DFT results

hybrid DFT (HSE06) gives Cu substituting for Si in NiSi2 in Fm-3m (1 in 32) (remark: doubtful) an electronic DOS in a window of about ±0.4 eV centered on the Fermi energy of 0.217 states/eV per atom.
BEEF-vdW gives Ti5VGa6 in Immm, orthorhombic an electronic DOS in a window of about ±0.4 eV centered on the Fermi energy of 0.705 states/eV per atom.
DFT-PBEsol gives Rh on the Pt site (RhPt) in L10 CoPt in P4/mmm, tetragonal (1 in 16) a substitutional energy of 0.29 eV.
optB88-vdW+U gives DyNi2Ge2 in I4/mmm, tetragonal an electronic DOS in a window of about ±0.4 eV centered on the Fermi energy of 1.148 states/eV per atom, a spin polarization ratio near the Fermi energy of -41.20 % and a largest atomic spin magnetic moment of 4.370 μ_B.